DFT results

Formula  Case  Theory  Result
gaseous NbCl2⁺  triplet, cation of: niobium dichloride  ωB97X-D3(BJ)  Nb(center)–Cl(ligand) distance 2.195 Å; θ_Cl-Nb-Cl 121 °
the gas-phase protolysis NbCl5 + HI → NbCl4I + HCl  -  ωB97X-D3(BJ)  first reactant's reacting Nb–Cl bond length 2.30 Å; Mayer bond index for the Nb-Cl bond that reacts in the first reactant 1.13; first reactant's Hirshfeld charge on niobium 0.74 e; length of the hydrogen–iodine bond that reacts in the second reactant 1.61 Å; Mayer bond order of the second reactant's reacting hydrogen–iodine bond 0.99